PBEsol on HSE06 geometries predicts that a Ge dangling bond (backed by two Si and one Ge) (charge 0; spin moment 1 μB; 0.5 Å into the Si0.5Ge0.5 from the interface; nearest its centre are Ge at 0.0 Å, Si at 2.4 Å and Si at 2.4 Å) in a stack of SiO2/Si0.5Ge0.5(001) with the substrate at its relaxed lattice constant (remark: atoms' shifts narrowly missed their lab check; one small model of the interface; the alloy is an ordered stand-in) has an initial-state Ge 2p binding-energy shift caused by the defect (one atom 0.0 Å from the defect's centre) of 0.01 eV, an initial-state Si 2p binding-energy shift caused by the defect (mean over 2 atoms 2.4 Å from the defect's centre) of 0.00 eV, an initial-state Ge 2p binding-energy shift caused by the defect (one atom 2.5 Å from the defect's centre) of -0.03 eV, an initial-state O 1s binding-energy shift caused by the defect (one atom 3.0 Å from the defect's centre) of 0.03 eV, an initial-state O 1s binding-energy shift caused by the defect (mean over 2 atoms 3.4 Å from the defect's centre) of 0.00 eV and an initial-state O 1s binding-energy shift caused by the defect (one atom 3.5 Å from the defect's centre) of -0.01 eV.